| Compound | Theory | Remark | Result |
|---|---|---|---|
| pseudomorphic Cu on bare c-TaN(100) | r2SCAN+rVV10 | this method missed its lab check on wetting; depends on the slab's thickness, as the crystal is unstable; includes a change of the substrate itself; a soft, vacancy-free slab, unlike the real crystal; the slab's layers can slide, which moves energies by 0.2 eV | formation energy per atom of monolayer 1 relative to the unstrained bulk metal (negative = wetting) 0.81 eV; change in surface energy on adding the first monolayer, relative to the bulk metal 1.34 J/m²; energy released per atom on forming the first monolayer from free gas-phase atoms (positive if exothermic) 3.33 eV |
| pseudomorphic Zn film on Os(0001) | rev-vdW-DF2 | the same calculation in r2SCAN+rVV10 missed its lab check on wetting | formation energy per atom of monolayer 1 relative to the unstrained bulk metal (negative = wetting) -0.80 eV; layer-resolved formation energy per atom, ML 2, relative to unstrained bulk metal -0.13 eV; layer-resolved formation energy per atom, ML 3, relative to unstrained bulk metal -0.04 eV; change in surface energy on adding the first monolayer, relative to the bulk metal -1.96 J/m²; energy released per atom on forming the first monolayer from free gas-phase atoms (positive if exothermic) 1.90 eV; energy change per atom on swapping the first monolayer with the substrate's outermost layer 1.26 eV |
| pseudomorphic Hf on TiN(111), with a full layer of O in the places of the next N | GGA-PBEsol | the same calculation in r2SCAN+rVV10 missed its lab check on wetting; an idealized termination | formation energy per atom of monolayer 1 relative to the unstrained bulk metal (negative = wetting) 0.65 eV; layer-resolved formation energy per atom, ML 2, relative to unstrained bulk metal -0.22 eV; layer-resolved formation energy per atom, ML 3, relative to unstrained bulk metal 0.14 eV; change in surface energy on adding the first monolayer, relative to the bulk metal 1.35 J/m²; energy released per atom on forming the first monolayer from free gas-phase atoms (positive if exothermic) 6.41 eV |
| pseudomorphic W on Au(111) | GGA-PBEsol | the same calculation in r2SCAN+rVV10 missed its lab check on wetting | formation energy per atom of monolayer 1 relative to the unstrained bulk metal (negative = wetting) 1.78 eV; layer-resolved formation energy per atom, ML 2, relative to unstrained bulk metal -0.01 eV; layer-resolved formation energy per atom, ML 3, relative to unstrained bulk metal 0.41 eV; change in surface energy on adding the first monolayer, relative to the bulk metal 3.94 J/m²; energy released per atom on forming the first monolayer from free gas-phase atoms (positive if exothermic) 7.37 eV; energy change per atom on swapping the first monolayer with the substrate's outermost layer -0.81 eV |
| pseudomorphic Ta film on Pd(110) | RPBE | the same calculation in r2SCAN+rVV10 missed its lab check on wetting; the program warned about an electronic state; the slab's magnetism may be an artefact | formation energy per atom of monolayer 1 relative to the unstrained bulk metal (negative = wetting) 0.16 eV; layer-resolved formation energy per atom, ML 2, relative to unstrained bulk metal 0.18 eV; layer-resolved formation energy per atom, ML 3, relative to unstrained bulk metal 0.00 eV; change in surface energy on adding the first monolayer, relative to the bulk metal 0.22 J/m²; energy released per atom on forming the first monolayer from free gas-phase atoms (positive if exothermic) 7.32 eV; energy change per atom on swapping the first monolayer with the substrate's outermost layer -1.33 eV |
| pseudomorphic Ta on monolayer WS2 | r2SCAN+rVV10 | this method missed its lab check on wetting | formation energy per atom of monolayer 1 relative to the unstrained bulk metal (negative = wetting) 2.28 eV; layer-resolved formation energy per atom, ML 2, relative to unstrained bulk metal -0.03 eV; layer-resolved formation energy per atom, ML 3, relative to unstrained bulk metal 0.15 eV; change in surface energy on adding the first monolayer, relative to the bulk metal 4.19 J/m²; energy released per atom on forming the first monolayer from free gas-phase atoms (positive if exothermic) 6.03 eV |
| pseudomorphic Mo on Nb(110) | GGA-PBEsol | the same calculation in r2SCAN+rVV10 missed its lab check on wetting | formation energy per atom of monolayer 1 relative to the unstrained bulk metal (negative = wetting) 0.30 eV; layer-resolved formation energy per atom, ML 2, relative to unstrained bulk metal 0.05 eV; layer-resolved formation energy per atom, ML 3, relative to unstrained bulk metal 0.08 eV; change in surface energy on adding the first monolayer, relative to the bulk metal 0.63 J/m²; energy released per atom on forming the first monolayer from free gas-phase atoms (positive if exothermic) 6.82 eV; energy change per atom on swapping the first monolayer with the substrate's outermost layer -0.36 eV |
| pseudomorphic Rh film on Ag(100) | r2SCAN+rVV10 | this method missed its lab check on wetting | formation energy per atom of monolayer 1 relative to the unstrained bulk metal (negative = wetting) 1.32 eV; layer-resolved formation energy per atom, ML 2, relative to unstrained bulk metal -0.12 eV; layer-resolved formation energy per atom, ML 3, relative to unstrained bulk metal 0.23 eV; change in surface energy on adding the first monolayer, relative to the bulk metal 2.54 J/m²; energy released per atom on forming the first monolayer from free gas-phase atoms (positive if exothermic) 4.47 eV; energy change per atom on swapping the first monolayer with the substrate's outermost layer -0.58 eV |
| pseudomorphic V overlayer on fcc Co(100) | rev-vdW-DF2 | the same calculation in r2SCAN+rVV10 missed its lab check on wetting | formation energy per atom of monolayer 1 relative to the unstrained bulk metal (negative = wetting) 0.09 eV; layer-resolved formation energy per atom, ML 2, relative to unstrained bulk metal -0.15 eV; layer-resolved formation energy per atom, ML 3, relative to unstrained bulk metal 0.14 eV; change in surface energy on adding the first monolayer, relative to the bulk metal 0.24 J/m²; energy change per atom on swapping the first monolayer with the substrate's outermost layer -0.27 eV |
| pseudomorphic Os film on Ir(100) | r2SCAN+rVV10 | this method missed its lab check on wetting | formation energy per atom of monolayer 1 relative to the unstrained bulk metal (negative = wetting) 0.58 eV; layer-resolved formation energy per atom, ML 2, relative to unstrained bulk metal 0.02 eV; layer-resolved formation energy per atom, ML 3, relative to unstrained bulk metal 0.18 eV; change in surface energy on adding the first monolayer, relative to the bulk metal 1.27 J/m²; energy released per atom on forming the first monolayer from free gas-phase atoms (positive if exothermic) 7.98 eV; energy change per atom on swapping the first monolayer with the substrate's outermost layer -0.66 eV |
| pseudomorphic Zr on bare MgO(100) | rev-vdW-DF2 | the same calculation in r2SCAN+rVV10 missed its lab check on wetting | formation energy per atom of monolayer 1 relative to the unstrained bulk metal (negative = wetting) 1.19 eV; layer-resolved formation energy per atom, ML 2, relative to unstrained bulk metal -0.23 eV; layer-resolved formation energy per atom, ML 3, relative to unstrained bulk metal 0.11 eV; change in surface energy on adding the first monolayer, relative to the bulk metal 2.17 J/m²; energy released per atom on forming the first monolayer from free gas-phase atoms (positive if exothermic) 5.16 eV |
| pseudomorphic Mg film on W(100) | r2SCAN+rVV10 | this method missed its lab check on wetting; the slab's magnetism may be an artefact | formation energy per atom of monolayer 1 relative to the unstrained bulk metal (negative = wetting) -1.46 eV; layer-resolved formation energy per atom, ML 2, relative to unstrained bulk metal 0.01 eV; layer-resolved formation energy per atom, ML 3, relative to unstrained bulk metal 0.04 eV; change in surface energy on adding the first monolayer, relative to the bulk metal -2.34 J/m²; energy released per atom on forming the first monolayer from free gas-phase atoms (positive if exothermic) 3.28 eV; energy change per atom on swapping the first monolayer with the substrate's outermost layer 3.75 eV |